Calculated properties

Crystal	Case	Method	Remark	Result
the reaction NHNH* → 2 NH* on Mo(110)	-	RPBE//rev-vdW-DF2	not checked against measurements	ΔE of reaction with adsorbates at infinite separation -2.42 eV
clean C54-TiSi2(001)	reaction HfCpCl3 → HfCl3* + C5H5* (HfCpCl3 = trichloro(cyclopentadienyl)hafnium), 1.57 nm² of surface per supercell	rev-vdW-DF2//r2SCAN+rVV10	not checked against measurements; other bonds change too; the slab has a lower form	reaction energy to the adsorbed products, relative to the separated reactants -2.95 eV
*NH3 + *Cl → *NH2 + *HCl on Cu(111)	-	r2SCAN+rVV10//rev-vdW-DF2	not checked against measurements	ΔE of reaction with adsorbates at infinite separation 1.87 eV
RuH(PF2)2(PF3)* dissociation to Ru(PF2)2(PF3)* + H* at the (0001) surface of ruthenium	-	rev-vdW-DF2	this method puts whole depositions too far uphill; a ligand is bound by another atom than usual	ΔE of reaction with adsorbates at infinite separation -0.20 eV
CH2CH* -> CH2C* + H* on δ-Ni2Si(100) with Ni termination, in the b < a < c setting	-	r2SCAN+rVV10//rev-vdW-DF2	not checked against measurements	ΔE of reaction with adsorbates at infinite separation 0.27 eV
Si2H6(ads) → SiH3SiH2(ads) + H(ads) on MoSi2(112) (tetragonal, Si termination, Mo precoverage 19.4 nm⁻²)	slab area 1.24 × 10⁻¹⁴ cm² per cell	r2SCAN+rVV10//rev-vdW-DF2	not checked against measurements; the surface itself rearranges; the layer rearranges into a lower form than its reference; an adsorbed state may be short-lived; it may split as it lands; a pose with a barely broken bond is lower	ΔE of reaction with adsorbates at infinite separation -1.06 eV
a-HfO2 (6.7 OH/nm²)	reaction O-[C4H12NSi]* + HfCl4 → O-HfCl3* + [C4H12NSi]Cl at a full inhibitor layer of bis(dimethylamino)dimethylsilane (bound by SiMe2(NMe2)2 + H* → SiC4H12N* + C2H7N; 1.7 per nm²), less one molecule per cell,, 1.19 nm² of surface per supercell	ωB97M-V//r2SCAN+rVV10	not checked against measurements; one patch of a glass that a learned potential made; other bonds change too	reaction energy to the adsorbed products, relative to the separated reactants -0.82 eV; reaction energy including product desorption, relative to the separated reactants -0.23 eV
H-terminated Si(100)-(2×1), one H per surface dimer atom	reaction Si-H* + HfCl4 → Si-HfCl3* + HCl, 1.18 nm² of surface per supercell	rev-vdW-DF2//r2SCAN+rVV10	not checked against measurements	reaction energy to the adsorbed products, relative to the separated reactants 1.01 eV; reaction energy including product desorption, relative to the separated reactants 1.35 eV; desorption energy of the gaseous by-product 0.34 eV
LaF3 (0001)	ligand transfer F* + SiCl4 → Cl* + SiFCl3, which hands Cl to a top La atom (originally bonded to 9 F; already with 1 Cl in place of as many F), periodic surface cell, 1.33 nm² in area	r2SCAN+rVV10	not checked against measurements; other bonds change too	reaction energy at infinite separation of both reactants and products -0.60 eV; energy of reaction from the isolated reactants to the adsorbed products, without desorption -1.26 eV; product desorption energy 0.65 eV
methylated amorphous SiO2 (a model of SiOCH), with 2.8 Si-CH3 and 1.4 OH per nm²	reaction OH* + MeSO3H → O3SMe* + H2O (MeSO3H = methanesulfonic acid), 1.45 nm² cell	ωB97M-V//r2SCAN+rVV10 with a CCSD(T) cluster correction	not checked against measurements; one patch of a glass that a learned potential made; the slab may have a lower form	reaction energy to the adsorbed products, relative to the separated reactants -0.71 eV; reaction energy including product desorption, relative to the separated reactants -0.33 eV; desorption energy of the gaseous by-product 0.37 eV
Si0.5Ge0.5(100)-(2×1), with one H on each dimer atom	etch step (*Ge)2(*SiH)GeH + H(g) → (*Ge)(*SiH)GeH2 + *Ge• (H• breaking the Ge-Ge back bond), 1.22 nm² cell	HSE06-D3(BJ)//r2SCAN+rVV10 with a CCSD(T) cluster correction	not checked against measurements; one random arrangement of the alloy	reaction energy with the separated reactants as the zero of energy -0.97 eV
hydrogen-terminated Si(001)-2×1 surface	reaction H* + H* → H2(g) (recombinative desorption) at the two atoms of one dimer (Si-H and C-H), slab model with a 2.36 nm² lateral cell	HSE06-D3(BJ)//r2SCAN+rVV10	not checked against measurements	energy change of reaction, final state = separated products 2.39 eV; ΔE_r to the adsorbed product state, prior to desorption 2.33 eV; desorption energy of the gaseous product 0.06 eV